Computed values

Crystal  Symmetry  Method  Result
LaPt4Si  Cmcm  r²SCAN  5d-projected electron count per La site in the occupied bands 2.2; mean energy of the filled lanthanum 5d states measured from the Fermi level -3.53 eV; 4f-projected electron count per La site in the occupied bands 0.2; mean energy of the filled lanthanum 4f states measured from the Fermi level -2.69 eV; 5d-projected electron count per Pt site in the occupied bands 9.0; mean energy of the filled platinum 5d states measured from the Fermi level -3.66 eV
YMgNi  P-62m  r²SCAN  4d-projected electron count per Y site in the occupied bands 2.4; mean energy of the filled yttrium 4d states measured from the Fermi level -1.87 eV; 3d-projected electron count per Ni site in the occupied bands 9.0; mean energy of the filled nickel 3d states measured from the Fermi level -1.72 eV
ZrTiAl  Cmcm  r²SCAN  4d-projected electron count per Zr site in the occupied bands 3.2; mean energy of the filled zirconium 4d states measured from the Fermi level -1.68 eV; 3d-projected electron count per Ti site in the occupied bands 2.9; mean energy of the filled titanium 3d states measured from the Fermi level -1.19 eV; 3p-projected electron count per Al site in the occupied bands 2.4; mean energy of the filled aluminum 3p states measured from the Fermi level -2.27 eV
Sc3FeGa3Sn2  P-62m  r²SCAN  3d-projected electron count per Sc site in the occupied bands 1.9; mean energy of the filled scandium 3d states measured from the Fermi level -1.78 eV; 3d-projected electron count per Fe site in the occupied bands 6.9; mean energy of the filled iron 3d states measured from the Fermi level -1.46 eV; 4s-projected electron count per Ga site in the occupied bands 1.1; mean energy of the filled gallium 4s states measured from the Fermi level -6.64 eV
YPtGeSi  Cmcm  r²SCAN  4d-projected electron count per Y site in the occupied bands 2.1; mean energy of the filled yttrium 4d states measured from the Fermi level -2.86 eV; 5d-projected electron count per Pt site in the occupied bands 8.9; mean energy of the filled platinum 5d states measured from the Fermi level -4.91 eV; 4s-projected electron count per Ge site in the occupied bands 1.4; mean energy of the filled germanium 4s states measured from the Fermi level -9.24 eV
Y2ScInN  P4/mmm  r²SCAN  5p-projected electron count per In site in the occupied bands 2.6; mean energy of the filled indium 5p states measured from the Fermi level -1.95 eV; 2p-projected electron count per N site in the occupied bands 4.2; mean energy of the filled nitrogen 2p states measured from the Fermi level -4.16 eV
AcTeF  P-6m2  r²SCAN+rVV10  6d-projected electron count per Ac site in the occupied bands 1.5; occupied Ac 6d band center relative to the valence band maximum -3.49 eV; 5f-projected electron count per Ac site in the occupied bands 0.4; occupied Ac 5f band center relative to the valence band maximum -3.34 eV; 5s-projected electron count per Te site in the occupied bands 1.6; occupied Te 5s band center relative to the valence band maximum -9.90 eV
SrCaN2  C2/m  r²SCAN  2p-projected electron count per N site in the occupied bands 4.3; occupied N 2p band center relative to the valence band maximum -2.39 eV
Sc5SnS4  I4/m  r²SCAN  3d-projected electron count per Sc site in the occupied bands 1.9; mean energy of the filled scandium 3d states measured from the Fermi level -3.31 eV; 5s-projected electron count per Sn site in the occupied bands 1.4; mean energy of the filled tin 5s states measured from the Fermi level -8.10 eV; 5p-projected electron count per Sn site in the occupied bands 3.4; mean energy of the filled tin 5p states measured from the Fermi level -2.30 eV
CsCd4Sb3  P4/mmm  r²SCAN+rVV10  5p-projected electron count per Cs site in the occupied bands 6.0; mean energy of the filled cesium 5p states measured from the Fermi level -9.50 eV; 4d-projected electron count per Cd site in the occupied bands 10; mean energy of the filled cadmium 4d states measured from the Fermi level -9.23 eV; 5s-projected electron count per Sb site in the occupied bands 1.8; mean energy of the filled antimony 5s states measured from the Fermi level -9.22 eV
C21H14O2S  P2_1  r²SCAN+rVV10  2p-projected electron count per C site in the occupied bands 2.7; occupied C 2p band center relative to the valence band maximum -5.10 eV; 1s-projected electron count per H site in the occupied bands 0.7; occupied H 1s band center relative to the valence band maximum -5.85 eV; 2p-projected electron count per O site in the occupied bands 4.5; occupied O 2p band center relative to the valence band maximum -3.99 eV
Fe7Ga12  P-1  r²SCAN  3d-projected electron count per Fe site in the occupied bands 6.8; mean energy of the filled iron 3d states measured from the Fermi level -2.69 eV; 4s-projected electron count per Ga site in the occupied bands 1.1; mean energy of the filled gallium 4s states measured from the Fermi level -6.74 eV; 4p-projected electron count per Ga site in the occupied bands 2.2; mean energy of the filled gallium 4p states measured from the Fermi level -4.40 eV
potassium nickel(IV) periodate  P312  r²SCAN  2p-projected electron count per O site in the occupied bands 4.9; occupied O 2p band center relative to the valence band maximum -2.52 eV
K4AgBr5  I4  r²SCAN+rVV10  3p-projected electron count per K site in the occupied bands 6.0; occupied K 3p band center relative to the valence band maximum -12.36 eV; 4d-projected electron count per Ag site in the occupied bands 10; occupied Ag 4d band center relative to the valence band maximum -1.69 eV; 4p-projected electron count per Br site in the occupied bands 5.7; occupied Br 4p band center relative to the valence band maximum -1.59 eV
WPd2Cu  R3m  r²SCAN  5d-projected electron count per W site in the occupied bands 4.9; mean energy of the filled tungsten 5d states measured from the Fermi level -2.99 eV; 4d-projected electron count per Pd site in the occupied bands 9.3; mean energy of the filled palladium 4d states measured from the Fermi level -3.38 eV; 3d-projected electron count per Cu site in the occupied bands 9.8; mean energy of the filled copper 3d states measured from the Fermi level -2.34 eV
Pb2V5O12  P2/c  r²SCAN+U  6s-projected electron count per Pb site in the occupied bands 1.9; occupied Pb 6s band center relative to the valence band maximum -6.39 eV; 6p-projected electron count per Pb site in the occupied bands 0.8; occupied Pb 6p band center relative to the valence band maximum -4.78 eV; 3d-projected electron count per V site in the occupied bands 3.0; occupied V 3d band center relative to the valence band maximum -3.57 eV
Nb5Cu4Ge4  I4/m  r²SCAN  4d-projected electron count per Nb site in the occupied bands 4.3; mean energy of the filled niobium 4d states measured from the Fermi level -2.34 eV; 3d-projected electron count per Cu site in the occupied bands 9.7; mean energy of the filled copper 3d states measured from the Fermi level -3.57 eV; 4s-projected electron count per Ge site in the occupied bands 1.3; mean energy of the filled germanium 4s states measured from the Fermi level -9.81 eV
Sc2Ti4Al3C3  C2/c  r²SCAN  3d-projected electron count per Sc site in the occupied bands 1.7; mean energy of the filled scandium 3d states measured from the Fermi level -2.13 eV; 3d-projected electron count per Ti site in the occupied bands 2.8; mean energy of the filled titanium 3d states measured from the Fermi level -2.23 eV; 3p-projected electron count per Al site in the occupied bands 2.5; mean energy of the filled aluminum 3p states measured from the Fermi level -2.67 eV
Y2Pd3CuAl4  P-4m2  r²SCAN  4d-projected electron count per Y site in the occupied bands 1.9; mean energy of the filled yttrium 4d states measured from the Fermi level -2.21 eV; 4d-projected electron count per Pd site in the occupied bands 9.3; mean energy of the filled palladium 4d states measured from the Fermi level -3.86 eV; 3d-projected electron count per Cu site in the occupied bands 9.7; mean energy of the filled copper 3d states measured from the Fermi level -3.40 eV
MgCo6Zn6  Immm  r²SCAN  3d-projected electron count per Co site in the occupied bands 7.9; mean energy of the filled cobalt 3d states measured from the Fermi level -2.41 eV; 3d-projected electron count per Zn site in the occupied bands 10; mean energy of the filled zinc 3d states measured from the Fermi level -7.44 eV
ScCrRu4Ga2  P4/mmm  r²SCAN  3d-projected electron count per Sc site in the occupied bands 1.9; mean energy of the filled scandium 3d states measured from the Fermi level -2.17 eV; 3d-projected electron count per Cr site in the occupied bands 4.8; mean energy of the filled chromium 3d states measured from the Fermi level -2.65 eV; 4d-projected electron count per Ru site in the occupied bands 7.4; mean energy of the filled ruthenium 4d states measured from the Fermi level -2.22 eV
Sc3Ni20P6  Fm-3m  r²SCAN  3d-projected electron count per Sc site in the occupied bands 1.9; mean energy of the filled scandium 3d states measured from the Fermi level -2.72 eV; 3d-projected electron count per Ni site in the occupied bands 8.9; mean energy of the filled nickel 3d states measured from the Fermi level -2.40 eV; 3p-projected electron count per P site in the occupied bands 3.8; mean energy of the filled phosphorus 3p states measured from the Fermi level -6.25 eV
KTe2F9  P-1  r²SCAN+rVV10  2p-projected electron count per F site in the occupied bands 5.6; occupied F 2p band center relative to the valence band maximum -2.98 eV
Cs4NaHf3H2F19  P2_1/m  r²SCAN  5p-projected electron count per Cs site in the occupied bands 6.0; occupied Cs 5p band center relative to the valence band maximum -4.09 eV; 5d-projected electron count per Hf site in the occupied bands 1.4; occupied Hf 5d band center relative to the valence band maximum -2.53 eV; 1s-projected electron count per H site in the occupied bands 0.3; occupied H 1s band center relative to the valence band maximum -5.61 eV
Cr3O(PO4)3  P2_1/m  r²SCAN+U  3d-projected electron count per Cr site in the occupied bands 4.0; mean energy of the filled chromium 3d states measured from the Fermi level -3.12 eV; 3p-projected electron count per P site in the occupied bands 1.0; mean energy of the filled phosphorus 3p states measured from the Fermi level -5.84 eV; 2p-projected electron count per O site in the occupied bands 4.9; mean energy of the filled oxygen 2p states measured from the Fermi level -3.71 eV
La4IrSn  C2/c  r²SCAN  5s-projected electron count per Sn site in the occupied bands 1.4; mean energy of the filled tin 5s states measured from the Fermi level -7.03 eV; 5p-projected electron count per Sn site in the occupied bands 2.9; mean energy of the filled tin 5p states measured from the Fermi level -1.72 eV
MoFeIr6  P4/mmm  r²SCAN  4d-projected electron count per Mo site in the occupied bands 5.1; mean energy of the filled molybdenum 4d states measured from the Fermi level -3.78 eV; 3d-projected electron count per Fe site in the occupied bands 6.4; mean energy of the filled iron 3d states measured from the Fermi level -3.70 eV; 5d-projected electron count per Ir site in the occupied bands 7.9; mean energy of the filled iridium 5d states measured from the Fermi level -3.60 eV
WCrRhIr  Pmmm  r²SCAN  5d-projected electron count per W site in the occupied bands 4.8; mean energy of the filled tungsten 5d states measured from the Fermi level -3.36 eV; 3d-projected electron count per Cr site in the occupied bands 5.0; mean energy of the filled chromium 3d states measured from the Fermi level -2.17 eV; 4d-projected electron count per Rh site in the occupied bands 8.2; mean energy of the filled rhodium 4d states measured from the Fermi level -3.43 eV
LaNiO3  I4/mcm  r²SCAN+U  2p-projected electron count per O site in the occupied bands 4.9; mean energy of the filled oxygen 2p states measured from the Fermi level -2.91 eV
Ca13In14  C2/m  r²SCAN  5s-projected electron count per In site in the occupied bands 1.3; mean energy of the filled indium 5s states measured from the Fermi level -5.40 eV; 5p-projected electron count per In site in the occupied bands 2.8; mean energy of the filled indium 5p states measured from the Fermi level -1.90 eV
As2P  C2/m  r²SCAN+rVV10  4s-projected electron count per As site in the occupied bands 1.8; occupied As 4s band center relative to the valence band maximum -10.32 eV; 4p-projected electron count per As site in the occupied bands 3.2; occupied As 4p band center relative to the valence band maximum -3.41 eV; 3p-projected electron count per P site in the occupied bands 3.3; occupied P 3p band center relative to the valence band maximum -3.48 eV
Ca2Ir4Ge3As  P-4m2  r²SCAN  4s-projected electron count per As site in the occupied bands 1.6; mean energy of the filled arsenic 4s states measured from the Fermi level -12.26 eV; 4p-projected electron count per As site in the occupied bands 3.6; mean energy of the filled arsenic 4p states measured from the Fermi level -4.76 eV